| crystal | space group | theory | E_form [eV/atom] |
|---|---|---|---|
| LiB2O2N | I-4m2 | r²SCAN | -2.03 |